Formula, System, Method, Remark, "C 1s BE (vs. E_vac of the adsorbate-free surface, one-point calibration to experiment) [eV]"
"SiO₂(101) (α-cristobalite, 4.9 F nm⁻²)", "C atom (bonded to 3 H and C; C-C 1.52 Å) of intact adsorbed Hf(NEtMe)4, coverage 0.61 per nm²", PBEsol ΔSCF on r²SCAN+rVV10 geometries, "its lab check passed, but had no case like this", 290.96